Relaxed structures from a DFT study of interstitial B near the interface of amorphous HfO2 on amorphous InGaZn4O7

They can include metastable forms and reference structures, such as a clean host or a free molecule. Learned potentials proposed many of the starting structures, and made any amorphous part.

A periodic cell (BGa11Hf40In11O157Zn44, charge +2, net moment 1 μB), relaxed in HSE06:
264
Lattice="11 0 0 0 11 0 0 0 26.5684" pbc="T T T"
O 4.46 8.662 0.025
O 2.939 6.544 0.625
O 0.147 7.211 0.572
O 6.638 8.795 0.81
In 1.547 2.409 0.877
Zn 2.038 8.253 0.879
O 9.579 9.443 0.89
Zn 10.962 10.834 0.998
Zn 7.34 6.913 1.098
Zn 6.122 1.726 1.22
B 5.236 8.937 1.248
O 6.079 5.43 1.343
O 1.731 10.007 1.345
O 1.378 4.411 1.4
O 5.116 10.435 1.43
In 7.783 10.277 1.703
O 10.876 1.566 2.022
Zn 4.398 6.211 1.965
Zn 10.127 7.895 2.222
Zn 3.328 10.808 2.171
O 4.809 8.098 2.302
O 7.835 1.228 2.36
O 2.69 1.673 2.468
O 5.515 2.916 2.601
O 8.833 3.998 2.723
Zn 6.86 4.271 2.723
O 8.444 7.106 2.684
Ga 9.289 2.252 2.8
Zn 1.496 5.167 3.127
In 3.789 3.129 3.634
O 3.488 5.541 3.569
O 0.13 6.46 3.649
Zn 1.025 1.794 3.709
O 7.037 9.867 3.743
Zn 5.44 8.744 3.945
O 10.288 9.122 3.96
In 9 5.659 4.103
O 4.097 10.37 4.068
O 1.798 3.519 4.314
Zn 5.832 0.375 4.386
O 10.023 1.821 4.521
O 7.021 4.889 4.609
O 2.258 8.243 4.569
Ga 0.438 7.887 4.778
Zn 8.345 8.853 4.8
Zn 10.245 10.907 4.778
Ga 3.408 6.758 4.984
O 1.348 0.24 5.101
O 4.994 2.078 5.077
Ga 2.764 9.939 5.229
Zn 6.365 3.371 5.541
O 5.061 7.515 5.46
O 8.275 7.162 5.694
Zn 1.015 4.583 5.82
O 10.031 4.918 5.83
Zn 9.577 3.014 6.104
Zn 6.544 6.142 6.12
O 8.931 10.343 6.133
O 2.396 5.942 6.318
O 6.016 10.823 6.382
O 0.144 7.876 6.592
Ga 1.232 1.311 6.656
O 7.778 2.382 6.723
Zn 4.701 1.29 6.817
O 0.522 2.971 6.895
O 5.378 4.585 6.911
Zn 5.285 8.998 6.933
O 3.29 9.418 6.941
Ga 7.695 0.471 6.951
In 9.477 6.527 7.338
O 2.881 1.054 7.415
Zn 10.282 9.534 7.445
Zn 3.707 5.184 7.65
O 0.073 0.332 7.69
Zn 1.895 7.601 7.735
O 7.668 5.506 8.014
O 6.253 8.262 8.412
O 5.245 2.04 8.535
In 6.613 3.661 8.452
Ga 2.677 10.435 8.526
Zn 0.646 3.877 8.704
O 10.758 5.601 8.724
O 7.674 0.227 8.751
O 3.423 6.865 8.815
O 9.379 8.376 8.761
O 1.368 9.152 8.857
O 2.605 4.121 8.98
Zn 3.327 2.334 9.255
Ga 0.249 0.931 9.437
Zn 5.753 0.524 9.636
In 6.768 6.464 9.635
Zn 4.564 8.275 9.711
O 4.193 10.221 9.652
O 2.049 0.788 9.836
O 10.686 2.603 9.805
In 7.698 9.339 9.837
O 5.346 4.936 10.059
Zn 8.285 1.366 10.429
O 7.379 3.138 10.43
In 10.879 8.967 10.35
O 10.087 10.922 10.382
In 3.298 5.542 10.496
Ga 10.319 5.934 10.458
O 8.477 6.119 10.88
O 6.24 8.042 10.928
O 6.94 0.018 11.111
O 4.071 2.119 11.084
O 0.544 7.153 11.061
Zn 5.578 3.372 11.38
O 8.982 8.895 11.52
In 3.338 0.025 11.569
Zn 8.476 4.275 11.639
O 3.754 7.325 11.612
O 10.491 4.576 11.713
Zn 10.78 2.638 11.763
O 1.573 9.907 11.97
Zn 2.042 8.047 12.13
O 2.415 4.723 12.203
O 9.1 1.637 12.314
Zn 9.427 10.666 12.261
Zn 2.764 2.721 12.441
Zn 8.298 7.395 12.529
Ga 5.194 8.03 12.591
O 4.752 9.822 12.627
O 1.036 1.897 12.993
Zn 6.416 10.834 12.958
Zn 0.59 5.49 13.085
O 5.162 4.011 13.213
O 6.533 7.031 13.421
O 3.727 0.988 13.487
O 8.218 4.132 13.569
O 1.44 7.176 13.741
Zn 1.049 10.9 13.715
O 6.572 1.638 13.83
Zn 3.516 4.999 13.825
Ga 8.295 2.305 13.88
O 9.559 6.688 13.885
O 10.205 10.008 13.899
Zn 6.523 5.102 13.96
Zn 10.752 8.15 14.305
O 7.17 9.594 14.293
O 2.951 3.187 14.478
Zn 4.08 10.286 14.602
Hf 4.826 2.231 14.707
O 10.95 4.315 14.655
O 4.501 8.166 14.652
O 2.202 9.762 14.92
Hf 1.104 2.702 15.003
O 9.328 1.566 15.207
Hf 9.288 5.285 15.347
Hf 2.567 7.74 15.407
Hf 8.742 10.339 15.383
O 3.065 5.778 15.522
Hf 6.515 7.854 15.509
O 0.959 0.87 15.621
O 7.272 5.911 15.615
O 4.771 0.692 16.036
O 5.09 3.791 16.07
O 0.628 7.962 16.135
O 8.466 8.359 16.119
O 8.197 3.79 16.248
O 7.535 0.484 16.545
O 10.236 10.015 16.642
O 1.799 3.313 16.834
Hf 1.302 10.284 16.87
O 5.396 6.58 17.013
O 5.847 9.112 16.977
Hf 8.733 2.085 17.222
Hf 3.364 4.613 17.169
O 9.812 6.037 17.154
O 2.887 8.756 17.195
Hf 6.582 4.728 17.357
Hf 10.086 8.052 17.452
Hf 5.85 0.066 17.66
O 1.944 0.687 18.101
O 10.243 3.511 18.076
Hf 4.471 7.933 18.166
O 10.149 1.041 18.307
O 7.24 2.879 18.332
O 2.979 6.223 18.353
Hf 0.905 2.293 18.509
O 4.888 4.271 18.521
O 0.317 9.392 18.65
O 7.673 5.851 18.777
O 8.739 8.664 18.92
O 7.497 0.29 19.001
O 4.742 9.872 18.97
O 5.083 1.486 19.213
O 2.328 3.792 19.21
Hf 9.56 5.092 19.183
O 0.311 6.862 19.362
Hf 9.357 10.606 19.561
O 5.59 7.384 19.823
Hf 4.18 3.213 20.085
Hf 1.86 5.687 20.063
Hf 7.641 7.586 20.201
Hf 7.196 1.986 20.285
O 8.633 3.633 20.394
Hf 1.049 8.756 20.371
O 0.626 1.991 20.524
O 2.396 10.286 20.611
Hf 4.349 10.96 20.555
O 10.943 4.661 20.731
O 2.732 7.562 20.662
O 8.964 1.121 20.848
O 9.004 6.384 20.916
O 5.887 3.404 21.115
O 10.871 10.336 21.056
O 3.325 1.653 21.195
O 3.559 4.989 21.193
O 8.373 9.515 21.303
O 6.169 0.5 21.4
Hf 10.007 2.724 21.55
Hf 4.682 7.374 21.661
Hf 1.566 0.713 21.834
O 4.757 9.415 21.863
O 6.748 7.904 22.086
O 10.936 7.986 22.092
O 1.381 5.948 22.336
Hf 10.225 5.867 22.428
Hf 6.698 9.965 22.558
O 7.822 2.518 22.705
O 5.69 5.893 22.715
Hf 9.909 9.873 22.863
O 10.809 1.137 22.957
O 1.698 3.249 22.967
Hf 6.506 4.072 22.955
O 1.553 9.74 23.049
Hf 2.912 4.674 23.105
O 10.263 3.926 23.187
O 8.248 5.479 23.403
O 3.537 7.324 23.375
Hf 1.505 7.722 23.471
O 4.584 3.514 23.63
O 8.259 10.85 23.597
O 2.323 1.003 23.788
O 8.834 8.266 23.82
Hf 7.125 7.066 24.078
O 5.677 0.699 24.207
O 6.09 8.928 24.383
Hf 0.464 2.489 24.491
O 10.98 6.723 24.52
Hf 7.733 1.533 24.58
Hf 3.974 1.948 24.821
O 10.759 9.666 24.799
Zn 9.061 4.173 24.879
O 2.487 5.656 24.865
O 7.11 3.581 24.964
Hf 1.785 10.477 25.013
O 9.484 2.112 25.118
O 5.618 6.16 25.304
O 2.162 8.445 25.313
Hf 3.917 7.125 25.422
O 2.314 2.952 25.588
O 3.637 0.062 25.727
O 10.879 4.146 25.709
Hf 9.833 8.077 25.658
Hf 5.545 10.311 25.768
O 8.222 6.912 25.907
O 0.748 0.922 26.029
Zn 5.841 4.368 26.27
Hf 1.083 5.555 26.344
O 7.126 0.468 26.395
O 5.005 2.58 26.396

A periodic cell (BGa22Hf80In22O314Zn88, charge +3), relaxed in HSE06:
527
Lattice="11 11 0 -11 11 0 0 0 26.5684" pbc="T T T"
O 4.463 8.67 0.034
O -6.639 8.613 0.144
O 2.949 6.546 0.613
O 0.145 7.225 0.576
O 2.935 17.477 0.649
O -0.038 18.106 0.551
In 1.465 2.493 0.83
O 6.634 8.833 0.831
Zn 2.104 8.286 0.873
O -4.242 8.919 0.903
O -1.31 9.477 0.86
In 1.56 13.431 0.877
O -1.405 20.47 0.927
Zn 0.08 10.836 1.01
Zn 0.051 21.778 1.042
Zn -3.678 7.046 1.098
Zn -3.627 17.976 1.116
Zn 6.097 12.745 1.22
O -4.858 5.479 1.344
B 5.232 8.962 1.26
O -4.884 16.499 1.328
O 1.335 4.476 1.404
Zn -8.189 8.362 1.431
O -9.188 9.971 1.395
O 5.103 10.461 1.438
Zn -5.073 12.754 1.391
O 1.34 15.405 1.443
O 1.749 9.961 1.539
O -5.839 10.948 1.523
In -3.055 10.47 1.573
In 7.808 10.313 1.688
O -0.141 1.565 2.028
Zn 4.414 6.22 1.957
O -0.107 12.583 2.021
Zn 4.407 17.051 1.951
Zn -7.705 11.041 2.113
Zn -0.848 7.928 2.189
Zn 3.345 10.829 2.22
Zn -0.844 18.888 2.195
O 4.798 8.119 2.312
O -3.151 12.386 2.305
O 7.807 12.25 2.397
O -8.379 12.854 2.446
Zn -5.495 9.115 2.489
O 2.701 12.694 2.482
O 5.505 13.957 2.591
O -5.555 14.157 2.614
O -2.142 4.018 2.701
Zn -4.122 4.281 2.709
O -2.119 15.088 2.726
Zn -4.092 15.359 2.714
O -2.563 18.184 2.749
Ga -1.72 2.26 2.793
O -2.554 7.188 2.76
Ga -1.679 13.338 2.773
O -6.814 7.794 2.878
Zn 1.497 5.21 3.126
Zn 1.5 16.129 3.182
O 3.47 5.599 3.578
O -3.971 9.909 3.568
O 3.504 16.355 3.587
Zn 1.001 1.859 3.704
O 0.12 6.473 3.679
O 7.038 9.882 3.742
Zn 1.023 12.778 3.713
In -7.243 14.187 3.68
In 3.781 14.151 3.657
O 0.144 17.466 3.655
Zn 5.449 8.754 3.948
O -0.735 9.141 3.927
O -7.034 10.59 3.986
O -0.712 20.142 3.964
In -1.974 5.644 4.104
O 4.11 10.377 4.106
In -1.966 16.705 4.127
O 1.78 3.578 4.361
Zn -2.813 8.627 4.415
Zn -5.234 11.215 4.374
Zn 5.855 11.376 4.381
O 1.771 14.472 4.381
O -0.998 1.85 4.525
O -1.001 12.84 4.506
O -3.936 4.851 4.61
O 2.232 8.269 4.594
O -3.936 15.908 4.631
Ga 3.62 17.993 4.614
O 2.205 19.332 4.601
Zn 8.369 8.837 4.74
Zn -0.882 10.914 4.723
Ga 0.402 7.932 4.776
Zn 10.247 10.927 4.779
Ga 0.435 18.896 4.781
Ga 3.391 6.801 4.993
O 1.33 11.241 5.101
O -9.693 11.31 5.101
O -6.006 13.097 5.056
O 5.01 13.062 5.062
Ga -8.243 10.01 5.169
Ga 2.748 9.963 5.235
O 5.053 7.533 5.469
Zn -4.64 14.375 5.486
Zn 6.373 14.353 5.536
O -2.704 7.155 5.65
O -5.936 7.374 5.688
O -2.732 18.185 5.718
O -0.944 15.946 5.846
Zn 1 4.623 5.852
O -0.972 4.925 5.85
Zn 1.073 15.643 5.861
Zn -1.437 3.024 6.113
Zn -4.475 6.128 6.081
O -2.107 10.4 6.12
O 8.935 10.354 6.129
Zn -1.41 14.045 6.086
Zn -4.447 17.152 6.126
O 2.412 17.062 6.218
O 2.393 5.976 6.336
O 6.024 10.825 6.391
O -4.993 10.854 6.361
O 0.13 7.909 6.593
Ga 1.214 12.316 6.645
O 0.099 18.887 6.582
Ga 1.208 1.341 6.662
Zn -5.635 8.975 6.743
O -3.229 13.427 6.721
O 7.782 13.371 6.729
Zn -6.323 12.303 6.776
Zn 4.699 12.288 6.804
O 0.499 2.994 6.913
Zn 5.282 9.011 6.943
O 3.286 9.431 6.942
O -7.691 9.498 6.888
Ga -3.321 11.51 6.933
O 0.508 13.974 6.895
O 5.374 15.501 6.909
O -5.636 15.603 6.89
Ga 7.703 11.463 6.962
In -1.544 6.557 7.319
In -1.517 17.54 7.347
Zn -0.815 9.565 7.371
O -8.138 12.12 7.424
O 2.876 12.065 7.395
Zn -0.717 20.534 7.44
Zn 3.709 16.286 7.485
Zn 1.993 18.646 7.554
O 0.071 0.338 7.697
Zn 3.712 5.202 7.659
Zn 1.903 7.629 7.725
O 0.111 11.296 7.704
O -3.353 5.519 7.992
O -3.352 16.519 8.014
O -4.66 8.341 8.35
O 6.25 8.267 8.417
In -4.393 14.673 8.419
Ga -8.328 10.452 8.479
Ga 2.673 10.452 8.523
O 5.257 13.009 8.526
O -5.764 13.066 8.497
In 6.572 14.667 8.46
Zn 0.628 3.889 8.721
O -0.278 5.607 8.716
O -1.629 8.392 8.735
O -3.333 11.276 8.742
Zn 0.665 14.878 8.701
O -0.292 16.56 8.733
O 3.431 6.866 8.816
O 7.696 11.218 8.761
O 3.47 17.908 8.842
O -1.61 19.372 8.766
O 1.397 20.13 8.787
O 1.424 9.129 8.902
O 2.633 15.149 8.882
O 2.59 4.132 8.979
Zn -7.688 13.337 9.238
Zn 3.339 13.362 9.226
Ga 0.248 0.926 9.445
Ga 0.252 11.928 9.44
Zn -6.361 8.353 9.461
In -4.236 6.468 9.611
O 4.196 10.228 9.643
O -6.806 10.254 9.601
Zn -5.265 11.566 9.611
In -4.246 17.473 9.64
Zn 4.555 8.286 9.732
Zn 5.753 11.518 9.653
O -0.317 2.596 9.81
In 7.723 9.33 9.847
In -3.326 9.364 9.796
O -8.955 11.769 9.837
O 2.057 11.805 9.826
O -0.294 13.602 9.804
O -5.668 15.942 10.046
O 5.364 15.914 10.024
In -0.14 8.964 10.302
In -0.051 19.95 10.338
O -0.916 10.91 10.37
O 10.118 10.889 10.387
Zn -2.746 12.367 10.434
Zn 8.283 12.362 10.432
O -3.645 14.142 10.404
O 7.387 14.133 10.409
In 3.305 16.52 10.444
In 3.293 5.551 10.501
Ga -0.705 5.937 10.454
Ga -0.694 16.924 10.464
O -4.928 7.994 10.847
O -2.547 6.125 10.874
O 6.238 8.049 10.934
O -2.541 17.119 10.874
O 4.091 13.109 11.049
O 0.572 18.119 11.041
O 0.501 7.168 11.063
O -4.108 11.004 11.088
O 6.951 11.005 11.113
O -6.93 13.105 11.06
Zn -5.437 14.376 11.369
Zn 5.586 14.367 11.374
O -2.084 8.894 11.48
In -7.663 10.986 11.546
O -1.992 19.87 11.511
Zn -2.541 4.277 11.636
O 3.744 7.347 11.595
In 3.33 11.03 11.559
Zn -2.558 15.276 11.634
O -0.522 4.574 11.699
O -0.562 15.566 11.718
Zn -0.226 2.635 11.772
Zn -0.224 13.64 11.764
O -9.399 9.806 11.924
O 1.568 9.921 11.963
Zn 2.022 8.063 12.117
O 2.315 15.621 12.067
O 3.728 17.915 12.063
O 2.408 4.711 12.189
Zn -1.58 10.65 12.245
Zn 2.071 18.955 12.174
Zn 9.431 10.643 12.253
O -1.921 12.624 12.289
O 9.098 12.625 12.306
Zn -8.236 13.696 12.421
Zn 2.757 13.704 12.415
Zn -2.679 7.397 12.546
Zn -2.713 18.396 12.532
Ga -5.818 7.954 12.564
Ga 5.177 8.037 12.612
O -6.283 9.733 12.573
O 4.749 9.838 12.625
Zn -4.634 10.794 12.942
O 1.042 1.853 12.966
Zn 6.417 10.838 12.963
O 1.021 12.885 12.989
Zn 0.56 5.499 13.09
Zn 0.562 16.456 13.081
O -5.856 15.006 13.196
O 5.16 15.037 13.169
O -4.439 7.048 13.416
O 6.524 7.02 13.414
O -7.246 11.929 13.463
O 3.7 12.011 13.464
O -2.795 4.13 13.557
O -2.814 15.11 13.558
Zn 3.497 16.147 13.609
O 1.45 7.173 13.724
Zn -9.945 10.862 13.698
Zn 1.036 10.912 13.712
Zn 3.492 4.971 13.834
O -4.453 12.617 13.804
O 6.563 12.657 13.796
O 1.389 18.129 13.776
O -1.409 6.676 13.866
O -0.805 9.995 13.877
Ga -2.73 13.283 13.862
Ga 8.294 13.304 13.878
O -1.465 17.671 13.888
O -0.788 20.989 13.89
Zn -4.49 5.107 13.972
Zn -4.5 16.09 13.967
Zn -0.236 8.153 14.312
O -3.841 9.61 14.296
O 7.186 9.585 14.27
Zn -0.262 19.125 14.332
O 2.939 3.139 14.441
O 2.965 14.258 14.421
O -0.062 4.294 14.634
O 4.497 8.159 14.621
Zn -6.918 10.25 14.612
Zn 4.065 10.318 14.597
O -6.478 8.214 14.73
Hf -6.183 13.204 14.712
Hf 4.817 13.279 14.672
O -0.067 15.289 14.651
O -8.812 9.726 14.891
O 2.197 9.765 14.91
Hf 1.09 2.676 14.996
Hf 1.149 13.724 14.989
O -1.714 12.533 15.189
O 9.345 12.566 15.193
Hf -1.726 16.268 15.348
Hf -1.709 5.285 15.353
Hf 2.572 7.737 15.399
Hf -2.262 10.345 15.381
Hf 8.75 10.325 15.378
O 3.12 16.78 15.434
Hf 2.573 18.725 15.424
O 3.042 5.764 15.523
Hf 6.52 7.847 15.505
Hf -4.493 7.864 15.529
O -3.721 5.92 15.61
O -10.028 11.84 15.596
O 0.967 11.892 15.613
O -3.739 16.897 15.612
O -6.229 11.677 16.042
O 4.77 11.717 16
O 5.123 14.796 16.039
O 0.635 7.95 16.125
O -2.524 8.361 16.111
O -5.933 14.778 16.056
O -2.534 19.349 16.111
O -2.79 3.786 16.235
O -2.823 14.772 16.236
O 0.641 18.948 16.16
O 7.535 11.488 16.512
O -0.746 10.015 16.62
O -3.462 11.461 16.579
O -0.758 20.994 16.633
O 1.786 3.302 16.812
O 1.84 14.333 16.822
O 5.841 9.123 16.947
Hf -9.694 10.271 16.871
Hf 1.308 10.294 16.864
O -5.614 6.57 17.02
O 5.389 6.586 17
O -5.124 9.099 17.029
O -1.171 6.041 17.143
Hf 3.401 15.644 17.101
O -1.201 17.027 17.142
Hf 3.342 4.614 17.188
O -8.101 8.769 17.194
O 2.897 8.758 17.179
Hf -2.274 13.081 17.223
Hf 8.733 13.081 17.219
Hf -4.399 4.737 17.37
Hf -0.908 8.056 17.448
Hf -4.426 15.712 17.361
Hf -0.902 19.033 17.47
Hf 5.848 11.083 17.634
Hf -5.153 11.059 17.688
O -0.753 14.508 18.041
O -0.767 3.514 18.09
O -9.064 11.69 18.088
O 1.94 11.706 18.086
Hf -6.53 7.925 18.191
Hf 4.479 7.937 18.159
O -0.85 1.034 18.286
O -0.863 12.038 18.312
O -3.768 13.859 18.331
O 7.244 13.881 18.32
O 2.976 17.224 18.309
O 2.98 6.229 18.37
Hf 0.892 2.29 18.515
Hf 0.909 13.313 18.504
O -6.121 15.264 18.513
O 4.885 15.267 18.495
O 0.341 9.38 18.634
O 0.315 20.398 18.651
O -3.316 5.828 18.754
O -3.338 16.833 18.762
O -2.24 8.664 18.928
O 4.755 9.881 18.945
O -2.266 19.66 18.909
O -6.286 9.873 18.983
O -3.523 11.27 19.04
O 7.501 11.301 18.968
O 2.322 3.798 19.189
Hf -1.452 5.108 19.194
O -5.917 12.477 19.227
O 5.09 12.494 19.195
O 2.311 14.793 19.23
Hf -1.45 16.077 19.179
O 0.3 17.863 19.325
O 0.307 6.852 19.374
Hf -1.65 10.608 19.567
Hf 9.354 10.603 19.56
O -5.367 7.424 19.841
O 5.588 7.391 19.821
Hf 1.848 5.673 20.094
Hf -6.821 14.204 20.089
Hf 4.176 14.233 20.077
Hf 1.851 16.686 20.054
Hf -3.36 18.596 20.208
Hf -3.342 7.682 20.293
Hf -3.81 12.969 20.325
Hf 7.193 12.992 20.27
O -2.375 3.646 20.404
Hf 1.055 8.749 20.37
O -2.357 14.605 20.366
Hf 1.05 19.767 20.372
O 0.611 1.99 20.519
Hf 4.36 10.967 20.534
O 0.62 12.989 20.514
O -8.621 10.303 20.626
O 2.403 10.281 20.56
Hf -6.666 10.958 20.572
O 2.748 18.579 20.611
O 2.722 7.54 20.697
O -0.062 15.66 20.71
O -0.069 4.668 20.753
O 8.96 12.132 20.825
O -2.02 6.4 20.937
O -2.034 12.098 20.873
O -2.01 17.372 20.906
O -0.143 21.342 21.049
O -0.128 10.32 21.051
O -5.115 14.412 21.104
O 5.887 14.396 21.115
O 3.526 4.93 21.225
O -7.683 12.659 21.189
O 3.323 12.653 21.162
O 3.58 16.021 21.169
O -2.649 9.499 21.305
O 8.358 9.514 21.276
O -4.863 11.502 21.446
O 6.177 11.507 21.389
Hf -1.004 2.731 21.562
Hf -0.998 13.716 21.557
Hf -6.317 7.379 21.665
Hf 4.684 7.378 21.672
O 4.771 9.424 21.84
Hf 1.573 11.7 21.801
O -6.31 9.429 21.914
Hf -9.441 11.729 21.859
O 6.746 7.905 22.088
O -0.055 7.97 22.098
O -0.067 18.977 22.056
O -4.296 7.976 22.169
O 1.384 16.948 22.287
Hf -0.786 5.871 22.45
O 1.389 5.917 22.367
Hf -0.776 16.875 22.428
Hf 6.71 9.971 22.549
O -5.267 5.89 22.672
O 5.687 5.883 22.699
Hf -4.431 10.025 22.726
O -3.189 13.521 22.678
O 7.854 13.52 22.706
Hf -1.149 9.868 22.835
O 1.659 3.161 22.913
O -0.155 12.149 22.944
Hf -1.058 20.857 22.879
O -0.204 1.127 22.963
O -9.525 9.737 23.049
O 1.644 9.716 22.996
O 1.75 14.309 23.01
Hf -4.5 15.055 22.968
Hf 6.532 15.077 22.951
Hf 2.886 4.574 23.129
Hf 2.958 15.748 23.119
O -0.732 3.926 23.208
O -0.717 14.928 23.175
O 3.536 18.238 23.346
O -2.736 5.49 23.431
O 3.564 7.389 23.391
O -2.747 16.472 23.411
Hf 1.522 7.712 23.466
Hf 1.513 18.702 23.455
O 8.274 10.85 23.587
O -2.743 10.872 23.577
O -6.418 14.447 23.623
O 4.612 14.537 23.631
O 2.356 12.019 23.738
O -2.179 8.274 23.83
O -8.647 11.95 23.807
O -2.16 19.259 23.784
Hf -3.905 7.071 24.11
Hf -3.863 18.066 24.067
O -5.307 11.577 24.249
O 5.701 11.707 24.208
O 6.094 8.937 24.384
Hf 0.472 2.447 24.496
O -0.016 6.716 24.539
O -4.969 8.873 24.511
Hf 0.503 13.514 24.482
O -0.045 17.729 24.463
Hf -3.271 12.505 24.647
Hf 7.752 12.53 24.577
O -0.209 9.652 24.722
O 2.501 5.669 24.841
Hf 3.99 12.966 24.804
O -0.268 20.693 24.834
Zn -1.913 4.166 24.893
Hf 1.807 10.481 24.931
Hf -6.964 12.854 24.86
Zn -1.906 15.145 24.873
O 2.44 16.682 24.868
O -3.867 14.572 24.965
O 7.139 14.578 24.963
O -1.499 2.101 25.142
Hf -9.199 10.427 25.05
O -1.491 13.105 25.094
O -5.409 6.14 25.289
O 5.619 6.144 25.283
O 2.155 8.455 25.327
O 2.153 19.418 25.254
Hf 3.94 7.13 25.408
O 2.341 2.937 25.543
Hf -7.116 7.167 25.472
Hf -1.159 8.104 25.645
O 2.349 13.924 25.604
O -0.075 4.119 25.728
O 3.644 11.058 25.697
O -0.074 15.14 25.71
Hf -1.155 19.068 25.652
Hf 5.552 10.318 25.766
O -7.363 11.028 25.798
O -2.768 6.938 25.928
O -2.818 17.978 25.903
O 0.8 11.892 26.023
O 0.774 0.905 26.063
Hf -5.467 10.168 26.069
Zn 5.858 15.398 26.246
Hf 1.085 5.6 26.319
O -3.754 11.39 26.329
Zn -5.124 15.374 26.282
O 7.131 11.481 26.408
O -5.947 13.593 26.392
O 5.024 13.604 26.384
Hf 1.081 16.604 26.405
